First-principles data

crystal & space group & functional & result \\
\hline
Au7Cu2 & C2/m & MACE-MPA-0 (machine-learned potential) & shear modulus (Hill average) 23.53 GPa; Young's modulus (Hill average) 66.65 GPa; Poisson's ratio (Hill average) 0.416; longitudinal speed of sound in a polycrystal 3.155 km/s; transverse speed of sound in a polycrystal 1.196 km/s; elastic Debye temperature 157.4 K \\
MgHg4SeTe4 & Imm2 & HSE06 & volume 33.5 Å³ per atom \\